Calculated properties

At the DFT-r2SCAN level, a (10-10)-oriented surface of Ga₃Pd₂Y₃Ge (P-62m) (12.7 Å film) shows a density of states N(E) averaged over approximately EF ± 0.2 eV of 0.455 states/eV per atom.

According to DFT (LDA), a (100)-oriented surface of Os₂PuSi₂ (I4/mmm) (8.2 Å film) (remark: doubtful: it includes the strain energy of another functional's geometry) has a surface energy of 2.62 J/m^2.

At the optB86b-vdW level, a sheet of Bi3Sb3S2Te7 (P1) (1 layer) shows a reciprocal of the direction-averaged inverse hole effective mass of 0.618 m0.

At the DFT-HSE06 level, Cu₄Pd₁₁AgB₂ (Pm) (far pair) (remark: doubtful: it includes the strain energy of another functional's geometry) shows a defect pairing energy (negative when pairing is favourable) of 0.051 eV.

According to r2SCAN+D3(BJ), a cadmium dopant on a silver site in AgBaTeF (P4/nmm) (25% Cd) (remark: doubtful: the moment doesn't fit the electron count, so bands are partly filled on this k-mesh) has a calculated largest eigenvalue gap in the neighborhood of the Fermi level of 1.501 eV and a calculated ε(lowest unoccupied) − ε(highest occupied) of 0.000 eV.

At the MS2 level, a neutral Mg vacancy in MgPtSn (F-43m) (24-atom cell) shows a density of states N(E) averaged over approximately EF ± 0.4 eV of 0.458 states/eV per atom.

At the BLYP level, NiPtF6 (R-3) shows a largest single-site spin moment (m_max) of 1.619 μB.

According to r2SCAN+rVV10, the (001) surface of orthorhombic CsMnO4 (Pnma) (11.9 Å film) has a valence band maximum below the vacuum level of 7.46 eV.

At the HSE06+D3(BJ) level, AgCu₃N₄C₄O₄ (P-1) shows a threshold energy for strong absorption (10 per micrometer) of 3.857 eV, a R(589 nm) of 14.03 %, an optical constant n at 589 nm of 2.197, an imaginary refractive index (589 nm) of 0.000, an optical constant n at 193 nm of 1.752 and an imaginary refractive index (193 nm) of 1.550.

At the r2SCAN+rVV10 level, a (100)-oriented surface of Sn₂Nb (I4/mcm) (10.3 Å film) shows a density of states N(E) averaged over approximately EF ± 0.2 eV of 0.872 states/eV per atom.

At the DFT-r2SCAN level, Sn6Sb2TeSe3 (P-1) shows an a-axis length of 4.309 Å, a cell length b of 8.592 Å and a lattice constant c of 9.686 Å.

At the HSE12s level, Mg8Au3Bi2 (Cmmm) shows a calculated band gap of 0.00 eV.

At the r2SCAN+SOC level, a sodium dopant on a rubidium site (8-fold site) in CdRb₄Cl₆ (R-3c) (1 in 16) (remark: doubtful: it includes the strain energy of another functional's geometry) shows an energy of substitution of 0.85 eV.

According to r2SCAN+rVV10, a neutral titanium-on-cobalt antisite in Al₂CoTi₂ (I4mm) (25-atom cell, from the pure elements) has a defect formation enthalpy ΔHf of 1.69 eV.

According to DFT-r2SCAN, a gallium dopant on a silicon site (4-fold site) in Ge₂SiN₄ (R3m) (1 in 4) has an energy of substitution of 2.63 eV.

At the DFT-PBEsol level, a neutral native indium interstitial in In₂Sc₆N (Fm-3m) (36-atom cell) shows a density of states N(E) averaged over approximately EF ± 0.4 eV of 0.879 states/eV per atom.